{"formula": "BaCeCl3F3", "sg": "P-6", "xc": "r²SCAN", "r2SCAN high-frequency relative permittivity": 4.23}
{"formula": "BaHg2Tl6", "sg": "P4/mmm", "xc": "r2SCAN+rVV10", "solar absorption efficiency of a flat surface [%]": 24, "plasmonic quality factor −ε1/ε2 at 633 nm": 1.05, "reflectance at 633 nm [%]": 77, "visible light transmittance of a film 10 nm thick [%]": 25, "reflectance difference between polarizations at 633 nm [points]": 0, "Ep,mid/Ep,max of the three principal plasma energies": 1}
{"formula": "CdI2", "sg": "P4_2/nmc", "xc": "r2SCAN+rVV10", "calculated density [g cm⁻³]": 4.99, "energy relative to competing phases [meV per atom]": 30, "cohesive energy [eV per atom]": 2.09, "expt.": "CdI2 (phase not stated): cohesive energy = 1.82 eV per atom (heats of formation); CdI2 (α): density = 5.67 g/cm³"}
{"formula": "KIrSeS", "sg": "P3m1", "xc": "r²SCAN", "volume per atom [Å³/atom]": 21.8}